Computed values

Within r2SCAN+rVV10, Co_Si (4-fold site) in Pt₂Si₃ (P6₃/mmc) (1 in 18) is found to have a substitution energy of 1.30 eV.

Hf₃Pd₃Bi₂Sb (P6̄) was studied in r2SCAN, where its formation enthalpy equals -0.34 eV atom⁻¹.